First-principles data

compound, symmetry, case, functional, result
Cu1 Fe3, "Cmcm, orthorhombic", -, PBEsol+DMFT, largest lasting moment of a d shell in the paramagnet 1.892 μB; largest instantaneous moment of a d shell 2.416 μB
F1 I1 Rb1, "I4/mmm, tetragonal", same cell size and shape as CsIF, DFT (r2SCAN), mean distance to the nearest neighbour 2.709 Å; mean distance from the Rb site to its 5 nearest neighbours 3.049 Å
C₆H₆Cl₆FeO₉Ru₂, "P1̄, triclinic", under 1 GPa, hybrid DFT (HSE06), largest spin moment on one atom 3.546 μB
Au5 Cd1, "P6̄2m, hexagonal", -, SevenNet-l3i5 (machine-learned potential), elastic constant C44 9.30 GPa; Poisson's ratio (Hill average) 0.453; longitudinal speed of sound in a polycrystal 2.857 km/s; transverse speed of sound in a polycrystal 0.842 km/s; elastic Debye temperature 107.9 K